compound; case; method; remark; Eth (thermochemical, 0 K) [eV]
gas-phase dissociative ionization e⁻ + La(iPr-fmd)2 → La(iPr-fmd)⁺ (rearranged) + iPr-fmd + 2 e⁻; iPr-fmd: N,N'-diisopropylformamidinato; PBE0-D3(BJ)//ωB97X-D3(BJ); not checked against measurements; 9.15
the gas-phase dissociative electron attachment e⁻ + NbO(OMe)2 → NbO(OMe) + OCH3⁻; -; PBE0-D3(BJ)//ωB97X-D3(BJ); not checked against measurements; 3.32
gas-phase dissociative electron attachment e⁻ + AlCl2(SMe) → AlCl2⁻ + SMe; -; CCSD(T)//ωB97X-D3(BJ); not checked against measurements; 1.47
the gas-phase dissociative ionization e⁻ + W(CO)2(NO) → W(CO)2⁺ + NO + 2 e⁻; -; CCSD(T)//ωB97X-D3(BJ); "not checked against measurements; a large triples correction; a ground state's spin is unsure"; 10.64
gas-phase dissociative ionization e⁻ + Hf(NMe2)2(NEtMe) → Hf(NMe2)2⁺ + NEtMe + 2 e⁻; -; r2SCAN-D4//ωB97X-D3(BJ); not checked against measurements; 9.33
reaction NbF5(NH3)(g) + e⁻ → NbF4(NH3)⁻(g, weakly bound fragment complex) + F(g); -; B2GP-PLYP-D3(BJ)//ωB97X-D3(BJ); not checked against measurements; 4.71
the gas-phase dissociative electron attachment e⁻ + GaCl2(SMe) → GaCl2 + SMe⁻; -; r2SCAN-D4//ωB97X-D3(BJ); not checked against measurements; 1.46
gas-phase ion-pair formation e⁻ + ZrCl2(OtBu) → ZrCl(OtBu)⁺ + Cl⁻ + e⁻; -; ωB97M-V//ωB97X-D3(BJ); not checked against measurements; 8.06
the gas-phase dissociative ionization e⁻ + MoF5Cl → MoF4Cl⁺ + F + 2 e⁻; -; r2SCAN-D4//ωB97X-D3(BJ); not checked against measurements; 13.25
gas-phase dissociative electron attachment e⁻ + ZnH(iPr) → Zn(iPr) + H⁻; -; CCSD(T)//ωB97X-D3(BJ); not checked against measurements; 2.55
gas-phase dissociative ionization e⁻ + AsH(OMe) → AsH + OCH3⁺ (rearranged) + 2 e⁻; -; B2GP-PLYP-D3(BJ)//ωB97X-D3(BJ); not checked against measurements; 9.98
e + SbH2(C2H3) → SbH2⁻ + C2H3 (dissociative attachment, gas phase); -; r2SCAN-D4//ωB97X-D3(BJ); not checked against measurements; 1.23
gas-phase dissociative ionization e⁻ + NbCl4(SMe) → NbCl4⁺ + SMe + 2 e⁻; -; r2SCAN-D4//ωB97X-D3(BJ); not checked against measurements; 9.79
gas-phase dissociative electron attachment e⁻ + ZrCp(NH2) → ZrCp + NH2⁻; -; r2SCAN-D4//ωB97X-D3(BJ); "not checked against measurements; a ground state's spin is unsure"; 3.68
gas-phase ion-pair formation e⁻ + GaEtCl → GaEt⁺ + Cl⁻ + e⁻; -; r2SCAN-D4//ωB97X-D3(BJ); not checked against measurements; 6.96
gas-phase dissociative ionization e⁻ + Ru(CO)3(thf) → Ru(CO)2(thf) + CO⁺ + 2 e⁻; thf: tetrahydrofuran; B2GP-PLYP-D3(BJ)//ωB97X-D3(BJ); not checked against measurements; 15.67
the gas-phase ion-pair formation e⁻ + RuO2F2 → RuOF2⁺ + O⁻ + e⁻; -; r2SCAN-D4//ωB97X-D3(BJ); "not checked against measurements; a ground state's spin is unsure"; 12.87
the gas-phase ion-pair formation e⁻ + TaFCl4 → TaFCl3⁺ + Cl⁻ + e⁻; -; PBE0-D3(BJ)//ωB97X-D3(BJ); not checked against measurements; 7.53
gas-phase ion-pair process e⁻ + Cr(PF3)3 → Cr(PF3)2⁺ + PF3⁻ + e⁻; -; r2SCAN-D4//ωB97X-D3(BJ); "not checked against measurements; a ground state's spin is unsure"; 7.26
dissociative electron capture by gaseous Mo(C2H4)(CO) to form the Mo(CO)⁻ anion and neutral C2H4; -; PBE0-D3(BJ)//ωB97X-D3(BJ); "not checked against measurements; a ground state's spin is unsure"; 0.92
gas-phase dissociative electron attachment e⁻ + SnCl3(OMe) → SnCl2(OMe) + Cl⁻; -; r2SCAN-D4//ωB97X-D3(BJ); not checked against measurements; -0.10
EI fragmentation Fe(PF3)3 + e⁻ → [PF3]⁺ + Fe(PF3)2 + 2e⁻ (gas phase); -; B2GP-PLYP-D3(BJ)//ωB97X-D3(BJ); "not checked against measurements; spin-contaminated"; 12.99
gas-phase dissociative ionization e⁻ + GaEt2Cl → GaEtCl + C2H5⁺ + 2 e⁻; -; B2GP-PLYP-D3(BJ)//ωB97X-D3(BJ); not checked against measurements; 11.00
dissociation of an isolated NClBr2 molecule into NBr2 and Cl⁻ upon capture of a free electron; -; ωB97M-V//ωB97X-D3(BJ); not checked against measurements; -1.95
gas-phase dissociative electron attachment e⁻ + AlH2Ph → AlH2 + Ph⁻; -; r2SCAN-D4//ωB97X-D3(BJ); not checked against measurements; 2.81
Cl⁻ + SiCl3SiCl2SiCl2⁺ (rearranged) ion-pair channel of gas-phase Si3Cl8 under electron impact; parent molecule: octachlorotrisilane; B2GP-PLYP-D3(BJ)//ωB97X-D3(BJ); not checked against measurements; 7.93
reaction Nb(NH2)3(g) + e⁻ → Nb(NH2)2⁺(g) + NH2(g) + 2e⁻; -; ωB97M-V//ωB97X-D3(BJ); not checked against measurements; 10.24
gas-phase dissociative electron attachment e⁻ + GeMe(OMe) → Ge(OMe)⁻ + CH3; -; CCSD(T)//ωB97X-D3(BJ); not checked against measurements; 2.12
EI fragmentation BH3(AsH3) + e⁻ → [AsH3]⁺ + BH3 + 2e⁻ (gas phase); -; B2GP-PLYP-D3(BJ)//ωB97X-D3(BJ); not checked against measurements; 10.25
gas-phase dissociative ionization e⁻ + Ru(chd)(CO)2 → Ru(chd)(CO)⁺ + CO + 2 e⁻; chd: 1,3-cyclohexadiene; ωB97M-V//ωB97X-D3(BJ); "not checked against measurements; far from the other functionals"; 8.34
gas-phase dissociative electron attachment e⁻ + SiCl3(NEt2) → SiCl3⁻ + NEt2; -; PBE0-D3(BJ)//ωB97X-D3(BJ); not checked against measurements; 1.14
the gas-phase dissociative ionization e⁻ + BMe2(NHtBu) → BMe(NHtBu) + CH3⁺ + 2 e⁻; -; ωB97M-V//ωB97X-D3(BJ); not checked against measurements; 14.12